First-principles data

At the WC level, Al2Mn6ScGe4 (P-6m2, no. 187) (spins ferromagnetic) shows a magnetic moment per atom of 0.74 μB/atom.
At the PBE0 level, weberite CrNiNa2F7 shows a magnetic moment per atom of 0.45 μB/atom.
At the r2SCAN level, Co7Mn (Fm-3m, no. 225) (-0.5% biaxial strain in the (110) plane) shows a magnetic moment per atom of 1.91 μB/atom.
At the MVS level, SnPdGd (P-62m, no. 189) shows a magnetic moment per atom of 2.42 μB/atom.